Formula & System & Functional & Remark & Contribution of the assigned motion to the band [%] \\
\hline
bare ruthenium (0001) substrate & band of the skeletal bend at Ru bonded to C and 9 Ru (mixed with the skeletal bend at CH2 bonded to C and three Ru; antisymmetric Ru-C stretch of CH2 bonded to C and three Ru; one mode per cell) at the reacting site after the step ZnEt2 → ZnEt* + Et*, 1.0 nm² surface cell & r2SCAN+rVV10 & the product may have lower forms & 38 \\
hydroxylated α-cristobalite SiO2(101) (single silanols, 4.9 OH/nm²) & band of the bend of OH bonded to Hf and Si (mixed with the Hf-O stretch of OH bonded to Hf; the lower in wavenumber of 2 such; one mode per cell) at the reacting site after the step O-Hf(C5H5)(OH)2* + H2O → O-Hf(OH)3* + CpH (earlier: HfCp(NMe2)3 binds at O-H and loses NMe2 as HNMe2, then H2O replaces the grafted group's NMe2 with OH, releasing HNMe2 (twice)), 1.6 nm² surface cell & r2SCAN+rVV10 & the product may have lower forms; less sure, as it couples to atoms that were held & 60 \\